Computed values

crystal & symmetry & system & theory & result \\
\hline
Rh$_{4}$PdAl$_{5}$ & P4/mmm & neutral missing palladium atom, 40-atom cell & r2SCAN & mean outward NN displacement Δr around the defect -0.040 Å; maximum displacement of a host atom from its unrelaxed position 0.068 Å \\
Nb$_{2}$WRuO$_{8}$ & Cmmm & (010) surface plane, 6.9 Å film & r2SCAN & density of states N(E) averaged over approximately E$_{F}$ ± 0.2 eV 0.489 states/eV per atom \\
Ta2CN & Cmc21 & (110) surface, 12.4 Å film & PBEsol & work function Φ 3.1 eV \\
GdO2 & C2/m & (010) surface, 7.8 Å film & PBEsol & conduction band minimum below the vacuum level 1.9 eV \\